Computed values

amorphous Si74Mg26 oxynitride with 16% N / r2SCAN with HSE06's shift (remark: a learned potential made the glass) / calculated E_Tauc: 5.874 eV / RI at 633 nm: 1.606
non-crystalline 88.3TiO₂-11.7Al₂O₃ (mol%) / r2SCAN with HSE06's shift (remark: a learned potential made the glass) / calculated E_Tauc: 4.071 eV / RI at 633 nm: 2.272
non-crystalline 69.5HfO₂-23.5SiO₂-7Y₂O₃ (mol%) / r2SCAN with HSE06's shift (remark: a learned potential made the glass) / calculated E_Tauc: 5.609 eV / RI at 633 nm: 1.951
amorphous Zr55Ta31Nb7Ti7 oxide / r2SCAN with HSE06's shift (remark: a learned potential made the glass) / calculated E_Tauc: 4.501 eV / RI at 633 nm: 2.173
non-crystalline 45.4Ta₂O₅-22.7Nb₂O₅-31.9GeO₂ (mol%) / r2SCAN with HSE06's shift (remark: a learned potential made the glass) / calculated E_Tauc: 4.449 eV / RI at 633 nm: 2.072
non-crystalline 46.5In₂O₃-27.9WO₃-8.5Al₂O₃-17.1HfO₂ (mol%) / r2SCAN with HSE06's shift (remark: a learned potential made the glass) / calculated E_Tauc: 3.620 eV / RI at 633 nm: 2.044
non-crystalline Sb₄₀Se₃₆S₂₄ / r2SCAN with HSE06's shift (remark: a learned potential made the glass; this method failed a lab check: Tauc gap, between like materials) / calculated E_Tauc: 1.640 eV
non-crystalline Al₀.₅Si₀.₂₄Zr₀.₁₄Hf₀.₁₂O₁.₅₂₄N₀.₁₅₁ / r2SCAN with HSE06's shift (remark: a learned potential made the glass) / calculated E_Tauc: 4.822 eV / RI at 633 nm: 1.794
non-crystalline As₃₉Ge₆Te₅₅ / r2SCAN with HSE06's shift (remark: a learned potential made the glass; this method failed a lab check: Tauc gap, between like materials) / calculated E_Tauc: 0.683 eV
amorphous Ta53Si25Hf22 oxide / r2SCAN with HSE06's shift (remark: a learned potential made the glass) / calculated E_Tauc: 5.030 eV / RI at 633 nm: 1.948
amorphous Hf60Al20Zr20 oxide / r2SCAN with HSE06's shift (remark: a learned potential made the glass) / calculated E_Tauc: 5.340 eV / RI at 633 nm: 2.065
amorphous La62Al38 oxynitride with 14% N / r2SCAN with HSE06's shift (remark: a learned potential made the glass) / calculated E_Tauc: 3.814 eV / RI at 633 nm: 2.050
non-crystalline 59.7HfO₂-10.5Al₂O₃-21SiO₂-8.8SrO (mol%) / r2SCAN with HSE06's shift (remark: a learned potential made the glass) / calculated E_Tauc: 5.785 eV / RI at 633 nm: 1.892
non-crystalline 79HfO₂-13.3ZrO₂-2.6Lu₂O₃-5.1SiO₂ (mol%) / r2SCAN with HSE06's shift (remark: a learned potential made the glass) / calculated E_Tauc: 5.391 eV / RI at 633 nm: 2.079
non-crystalline Si₂₉Ge₈Se₆₃ / r2SCAN with HSE06's shift (remark: a learned potential made the glass; this method failed a lab check: Tauc gap, between like materials) / calculated E_Tauc: 2.258 eV
non-crystalline Si₀.₆₇B₀.₃₃O₁.₄₇₅N₀.₂₄ / r2SCAN with HSE06's shift (remark: a learned potential made the glass) / calculated E_Tauc: 5.890 eV / RI at 633 nm: 1.538